Simulation summary

## double perovskite strontium aluminum niobate, Nb_Al
r2SCAN with HSE06 band edges results
remark: further charges may be stable
number of unpaired electrons per defect of charge +2: 0.00
number of unpaired electrons per defect of charge +1: 1
number of unpaired electrons per defect of charge 0: 2
number of unpaired electrons per defect of charge -1: 3

## BaGeSi3O9 (P-6c2), Ba vacancy
r2SCAN with HSE06 band edges results
remark: further charges may be stable
number of unpaired electrons per defect of charge -1: 1
number of unpaired electrons per defect of charge -2: 0.00